Calculated properties

zirconium monoarsenide(110) surface (#225), top layer a half-occupied layer of ZrAs, then ZrAs by r2SCAN meta-GGA → work function 3.76 eV
HoAgSn(10-12) surface (#186), top layer a half-occupied layer of Ag, then Sn by r2SCAN meta-GGA → work function 4.09 eV
BaAl2Si2(101) surface (#62), top layer Si, then Al and Si by r2SCAN meta-GGA → work function 4.12 eV
Zr2Rh(211) surface (#140), top layer Rh, then Zr by r2SCAN meta-GGA → work function 3.93 eV
HfAu4Zn(20-1) surface (#12), top layer a half-occupied layer of Au2Zn, then Au by r2SCAN meta-GGA → work function 4.15 eV
EuBi2S4(001) surface (#62), top layer S, then BiS by r2SCAN meta-GGA → work function 4.31 eV
L12 Mn3Ge (Pm-3m), (100) surface, ending in 2 Mn over Mn by r2SCAN meta-GGA → work function 4.34 eV
Pd5SnP (P4/mmm), (100) surface, ending in Pd3P over Pd2Sn by r2SCAN meta-GGA → work function 4.85 eV
Ca5Pd2In(101) surface (#140), top layer Ca, then Pd by r2SCAN meta-GGA → work function 2.75 eV
half-Heusler TiRhSb(100) surface (#216), top layer Rh, then TiSb by r2SCAN meta-GGA → work function 3.84 eV
YFe4Ge2(100) surface (#136), top layer Ge, then Fe by r2SCAN meta-GGA → work function 4.57 eV
Sc2PtCuGa4(001) surface (#38), top layer Sc, then 2 Ga and Cu by r2SCAN meta-GGA → work function 3.75 eV
DyNiSb2(001) surface (#129), top layer a half-occupied layer of Sb, then Dy by r2SCAN meta-GGA → work function 4.69 eV
Li2In(010) surface (#63), top layer LiIn, then LiIn by r2SCAN meta-GGA → work function 3.65 eV
Sr5YSe6(010) surface (#12), top layer 2 Sr, then 2 Se by r2SCAN+rVV10 → work function 2.26 eV
Ba2LaB18 (P4/mmm), (001) surface, ending in Ba over B, 4 B, B and Ba by r2SCAN meta-GGA → work function 1.82 eV
Sc4Ni2IrCu(0001) surface (#166), top layer Sc, then Ni by r2SCAN meta-GGA → work function 2.65 eV
Ti2V2Ru(101) surface (#139), top layer Ti, then V by r2SCAN meta-GGA → work function 3.43 eV
hcp Cd (P63/mmc), (10-11) surface, ending in Cd over Cd by r2SCAN meta-GGA → work function 4.16 eV [experiment: Cd (P63/mmc): work function 4.22 eV (relatively uncertain, contact potential difference)]
HfZr5N5(001) surface (#12), top layer a half-occupied layer of Zr, then ZrN by r2SCAN meta-GGA → work function 2.96 eV
Ti4InN(021) surface (#63), top layer Ti, then TiN, Ti and TiN by r2SCAN meta-GGA → work function 3.47 eV
Lu2CoAl3(10-11) surface (#194), top layer 2 Al, then Co by r2SCAN meta-GGA → work function 4.38 eV
Rh3PdIn4(10-11) surface (#166), top layer In, then Rh, In, Rh, In and Rh by r2SCAN meta-GGA → work function 4.17 eV
YbNi3(10-11) surface (#166), top layer a half-occupied layer of Yb, then Ni by r2SCAN meta-GGA → work function 3.05 eV
YHg2(10-10) surface (#191), top layer Hg, then Y by r2SCAN meta-GGA → work function 3.32 eV
ZnVSF5(010) surface (#2), top layer 2 F (out of 3 F), then V by r2SCAN meta-GGA → work function 6.37 eV
full-Heusler Ni2NbGa(100) surface, top layer 2 Ni, then NbGa by r2SCAN meta-GGA → work function 4.75 eV
Ba3Pt4Al4(100) surface (#63), top layer Ba, then Pt by r2SCAN meta-GGA → work function 1.97 eV
Ba2TiIrO6 (Fm-3m), (110) surface, ending in half a plane of O over Ba2TiIrO2 by r2SCAN meta-GGA → work function 4.86 eV
A15 Cr3Ir(111) surface, top layer a half-occupied layer of Ir, then 3 Cr by r2SCAN meta-GGA → work function 4.10 eV
LaAu3Ge(11-1) surface (#8), top layer a half-occupied layer of Au, then La by r2SCAN meta-GGA → work function 3.56 eV
Ti3AlO(010) surface (#63), top layer 2 Ti, then 2 Al by r2SCAN meta-GGA → work function 3.55 eV